[ωB97M-V/SMD//B3LYP-D4] In–N bond cleavage in In(OH)2(H2O)-NH2 (a cluster model of InN) by HCl in aqueous solution, explicit solvation by 3 extra waters, 1 molar etchant in preassociated form, bond from metal to entering group formed first (remark: this method missed its lab check; the change with temperature is unreliable; the metal has fewer neighbors than in many solids, so may react far more easily than its film; the metal may hold too few waters; ωB97M-V's barriers on metals are below measured ones): Gibbs energy barrier at 80 °C (largest rise from the reactants or any minimum reached first) = 48.0 kJ/mol, log10 of the Eyring rate per bond in s⁻¹ (80 °C, 1 mol/L of preassociated etchant) = 5.8
[r²SCAN ΔSCF on r²SCAN+rVV10 geometries] α-cristobalite SiO2(101) surface with 4.9 single silanol groups per nm², N atom (in a molecule with no bond to the surface; bonded to 2 C and Si; accepting an H bond from O; one of 2 alike) of intact adsorbed SiH2(NEt2)2, 0.61 nm⁻² coverage (remark: its lab check passed, but had no case like this): core-level N 1s binding energy (from the vacuum level of the adsorbate-free surface, calibrated to one measured line) = 404.21 eV
[RPBE//rev-vdW-DF2] atomic H adsorbed on Si-terminated C54-TiSi2(111) precovered with 7.3 Cl per nm², A = 1.36 nm² (remark: the same calculation in rev-vdW-DF2 missed its lab check on clean surfaces; the surface itself rearranges; the layer has a lower arrangement that the search missed; may include a further rebuilding of the surface): formation energy (against H2(g)) = -0.29 eV, change in adsorption energy from the clean surface (positive if weaker) = -0.17 eV
[transition-state theory on r²SCAN+rVV10] vitreous ZrO2, reaction Zr-O + H2 → Zr-H + H-O of one molecule with one Zr-O bond, representative scissile bond of 2.02 Å, attacked Zr center 7-fold coordinated by O, departing O 3-fold by Zr, angled 107° and 145° from that bond (remark: not checked against measurements; a learned potential made the glass; other bonds change too; the search is unsure in glasses with a metal; includes the molecule's move from another atom, where it may react more easily; the attacked bond doesn't fully break; no tunnelling or back reaction): log10 of the rate constant in s⁻¹ (once the molecule is beside the bond, 400 °C) = 1.9, log10 of the rate constant in s⁻¹ (once the molecule is beside the bond, 900 °C) = 6.5
[HSE06-D3(BJ)//r²SCAN+rVV10] amorphous TiO2 with 4.1 OH/nm², reaction [C4H9S]* + MoCl5 → Cl* + [C4H9S]MoCl4 at a full inhibitor layer of butanethiol (bound by BuSH + OH* → C4H9S* + H2O; 2.7 per nm²), less one molecule per cell,, supercell area of 1.46 nm² (remark: not checked against measurements; in the adsorbed product the ligand only bridges to the surface; one patch of a glass that a learned potential made): reaction energy (from the separated reactants to the adsorbed products) = -1.58 eV
[rev-vdW-DF2//r²SCAN+rVV10] initially bare Pt(111), after adsorbing 11.2 I per nm², removal of one surface atom as PtI3(g), 0.80 nm² cell (remark: not checked against measurements; a rebuilt layer, which a real surface needn't reach; an upper bound): removal energy (at the easiest site found, with any ligands taken from the surface) = 2.45 eV
[r²SCAN+rVV10] 3-cation-layer free-standing (10-10) slab of hexagonal wurtzite GaN (P63mc), nothing adsorbed on either face (remark: not checked against measurements): effective coordination number in cation layer 1 (counted from the surface, mean of both faces) = 3.4, effective coordination number in cation layer 2 (counted from the surface, mean of both faces) = 3.9
[HSE06 on r²SCAN geometries] amorphous In-Zn oxide (In:Zn = 1:5), Zn atom (bonded to 4 O; to 5 O without the defect; 2.58 Å from the defect) at interstitial H (charge -1; as a hydroxyl; nearest metals Zn at 2.3 Å, Zn at 2.3 Å, Zn at 2.6 Å, Zn at 2.7 Å and Zn at 2.9 Å) (remark: such values missed their lab check; a learned potential made the glass; it may ionize in a larger cell; metals trap two of the electrons, and in HSE06 such forms are almost never as stable as charge +1): quadrupole coupling C_Q of ⁶⁷Zn = 12.0 MHz